First-principles data

| formula | space group | functional | result |
|---|---|---|---|
| calcium molybdenum oxide (Ca₂Mo₃O₈) | #186 | r2SCAN+U | shear modulus 37.0 GPa; Young's modulus E 101 GPa; Poisson's ratio (μ) 0.36; D_calc 4.60 g cm⁻³; modulus of hydrostatic compression 113 GPa; universal anisotropy 0.52 |
| Ba-Sr-La-Rh compound BaSr₂LaRh | #123 | r2SCAN meta-GGA | ⟨q_Bader⟩(Ba) 0.32 e; ⟨q_Bader⟩(Sr) 1.02 e; ⟨q_Bader⟩(La) 0.48 e; ⟨q_Bader⟩(Rh) -2.55 e |
| Tb-Zn compound TbZn₂ | #74 | r2SCAN meta-GGA | elastic modulus c11 154 GPa; elastic modulus c12 35.3 GPa; elastic modulus c13 49.7 GPa; elastic modulus c22 121 GPa; elastic modulus c23 51.6 GPa; elastic modulus c33 102 GPa |
| silver zirconium sulfide (AgZr₂S₄) | #227 | r2SCAN meta-GGA | reflectance at 450 nm 32 %; reflectance at 550 nm 32 %; reflectance at 633 nm 25 %; reflectance at 650 nm 24 % |